First-principles data

Task: estimate the rVV10 result for CrW₂Se₄Te₂ (P3m1, trigonal) (remark: not the ground state; doubtful).
Answer: mean atomic volume 23.1 Å³ per atom

Task: estimate the r²SCAN+D3(BJ) result for TiPt2S2Se4 (P3m1) (-1.5% biaxial strain in the (0001) plane).
Answer: mean atomic volume 20.6 Å³ per atom

Q: What does DFT-r2SCAN give for BaFr₂Cl₄ (I4/mmm, tetragonal)?
A: The mean atomic volume is 45.3 Å³ per atom.

Task: estimate the rVV10 result for InSbSe₃ (Cmc2₁, orthorhombic) (+3% [100] uniaxial strain).
Answer: mean atomic volume 28.0 Å³ per atom